First-principles data

Formula	Space group	System	Theory	Remark	Mean electron effective mass [m_e]	observed
NaAuSe	Cmme	-	rev-vdW-DF2	-	0.53	-
GaInO<sub>3</sub>	R32	-	r²SCAN	-	0.21	-
GeSi<sub>3</sub>O<sub>8</sub>	C2/m	-	GGA-PBEsol	-	0.43	-
Ga3Al2N5	Imm2	-	PBE+D3+SOC	-	0.23	-
Pb<sub>2</sub>HfTiO<sub>6</sub>	P4/mmm	-	r2SCAN+rVV10	doubtful: the differences between the cells may be largely numerical noise or rounding	0.80	-
CuGaI<sub>4</sub>	I-4	+2.25% biaxial strain in the (001) plane	DFT-LDA	doubtful	0.40	-
La<sub>2</sub>LuAlO<sub>6</sub>	Cm	-	GGA-PBE	-	0.47	-
MoSeTe	R3m	-	PBE+D3(BJ)	-	0.53	-
In2Al3P2As3	R3m	-0.5% biaxial strain in the (11-20) plane	RPBE	-	0.09	-
SnSi<sub>5</sub>C<sub>6</sub>	P3m1	-1.2% biaxial strain in the (0001) plane	GLLB-SC	-	0.54	-
wurtzite CdTe	-	-0.5% uniaxial strain along [1-100]	DFT-LDA	-	0.06	unstrained CdTe (F-43m): electron mass 0.11 m_e (density-of-states)
W2Mo2Se7Te	Pm	+0.75% biaxial strain in the (100) plane	rev-vdW-DF2	doubtful	0.67	-
Pb<sub>2</sub>SSe	C2/m	-	revPBE	doubtful	0.16	-
Sn<sub>2</sub>SiGeO<sub>8</sub>	Pmmm	+1% uniaxial strain along [100]	r²SCAN	-	0.25	-
TaPO<sub>5</sub>	C2/c	on the lattice of VPO5	WC	-	0.86	-
SrAl<sub>2</sub>ZrO<sub>6</sub>	R32	-	GGA-PBE	-	1.92	-
KLaHfTiO<sub>6</sub>	F-43m	at 6 GPa	GGA-PBEsol	-	0.58	-
GeSn2N4	P21/m	+1.8% shear strain between [100] and [010]	AM05	-	0.14	-
CaPbAl<sub>4</sub>S<sub>8</sub>	P422	-	GGA-PBE	doubtful	2.60	-
Cd<sub>4</sub>HgTe<sub>5</sub>	Imm2	+0.5% uniaxial strain along [100]	r²SCAN	-	0.07	-
MoS2	-	sheet, +1.5% biaxial strain in its plane	non-SCC DFTB+LJ (tight binding)	-	0.57	-
GeSe	-	sheet, +1.5% biaxial strain in its plane	r²SCAN	-	0.20	-
CdMnTe2	Cm	+1.5% uniaxial strain along [100]	GGA-PBE	-	0.15	-
2H-AlN	-	+1.6% uniaxial strain along [0001], other dimensions held	DFT-LDA	-	0.31	-